Computed values

With r²SCAN on r²SCAN+rVV10 geometries, we obtain for Se-site-doped 2H-MoSe2 (P63/mmc) with an atomic ratio I/(Se + I) of 2.08% (6.7×10²⁰ cm⁻³) (neutral dopants periodically arranged in the layered bulk, cell fixed to the undoped r2SCAN+rVV10 one, spin-orbit interaction omitted) (remark: not checked against measurements; the sampled k-points may miss some valleys) an ε_F − ε_c for the undoped host with a jellium background at matched electron concentration of 0.133 eV.
With r2SCAN, we obtain for an O atom (bonded to 1 In and 2 Ga; 2.36 Å from the defect) at an O vacancy with one H 2.1 Å away (charge -1; as H on metal; the missing O was bonded to 1 In and 2 Ga; the metals nearest to the vacant site are Ga at 1.4 Å, In at 1.7 Å, Ga at 2.5 Å, Ga at 3.4 Å and Ga at 3.4 Å) in amorphous indium gallium oxide with an atomic In:Ga ratio of 1:1 (remark: such values missed their lab check; a learned potential made the glass; the structure isn't a minimum in HSE06; metals trap two of the electrons, and in HSE06 such forms are almost never as stable as charge +1) an electric quadrupole coupling constant C_Q of the O-17 nucleus of 4.19 MHz and a η_Q of 0.81.
With LAK on r²SCAN geometries, we obtain for an O atom (bonded to 3 Ga; 3.29 Å from the defect) at an O vacancy holding one H (charge +1; as H on metal; the missing O was bonded to 3 Ga; nearest metals Ga at 1.6 Å, Ga at 1.9 Å, Ga at 2.3 Å, Ga at 3.2 Å and Ga at 3.6 Å) in amorphous gallium zinc oxide with an atomic Ga:Zn ratio of 5:1 (remark: such values missed their lab check; a learned potential made the glass; includes a lasting rearrangement of the glass) an electric quadrupole coupling constant C_Q of the O-17 nucleus of 5.12 MHz.
Calculations on the reactant complex of the gas-phase protolysis MoO2F2 + HN(CH3)2 → MoO2(N(CH3)2)F + HF (singlet) with ωB97X-D3(BJ) yield a separation of the hydrogen and fluorine atoms between which the reaction forms a bond of 2.47 Å and a Mayer bond index of the H-F bond that the reaction creates of 0.00.
With RPBE//rev-vdW-DF2, we obtain for Al(C2H5) adsorbed on Al/Ru-terminated RuAl(110) (remark: the same calculation in rev-vdW-DF2 missed its lab check) a formation energy w.r.t. Al(s) + CH4(g) + H2(g) of 0.35 eV.
With HSE06 on r²SCAN geometries, we obtain for an O atom (bonded to 4 In; 2.10 Å from the defect) at an O vacancy (charge +2; the missing O was bonded to 4 In; nearest metals In at 2.2 Å, In at 2.3 Å, In at 2.3 Å, In at 2.5 Å and In at 3.6 Å) in amorphous indium gallium oxide with an atomic In:Ga ratio of 2:1 (remark: such values missed their lab check; a learned potential made the glass) an electric quadrupole coupling constant C_Q of the O-17 nucleus of -1.78 MHz.
Calculations on the reaction O-W(NtBu)2(NMe2)* + NH2 → O-W(NtBu)2(NMeCH2)* + NH3 (hydrogen abstraction by a radical; following O-H* + W(NtBu)2(NMe2)2 → O-W(NtBu)2(NMe2)* + HNMe2; the grafted W is bonded to one O of the surface) on α-cristobalite SiO2(101) slab with 4.9 single Si–OH groups per square nanometer of surface (computational cell spanning 1.63 nm^2) with r²SCAN+rVV10 (remark: not checked against measurements; depends by tenths of an eV on whether the radical is hydrogen-bonded; depends on whether the radical takes a hydrogen bond) yield an E(TS) − E(adsorbed reactants) of 0.16 eV, a transition-state energy relative to the separated reactants of -0.04 eV, a reverse activation energy relative to the adsorbed products of 0.97 eV and an overall barrier height including desorption, max(E_j − E_i) over all states i and later states j of 0.20 eV.
With LAK with a full core hole on r²SCAN geometries, we obtain for an O atom (of a hydroxyl; neighbours Ga at 1.89 Å (which has 4 O), In at 2.22 Å (6 O); H at 0.966 Å; 0.97 Å from the defect) at interstitial H (charge +1; as a hydroxyl; nearest metals Ga at 2.5 Å, In at 2.7 Å, In at 3.0 Å, In at 3.3 Å and Zn at 3.5 Å) in In-Ga-Zn oxide (amorphous, 2:1:1 metal atomic ratio) (remark: such values missed their lab check; a learned potential made the glass) a ΔE_onset (O K-edge XAS, relative to the same atom without the defect) of 1.89 eV and an O K-edge XAS centroid shift vs. the same atom in the defect-free structure of 1.09 eV.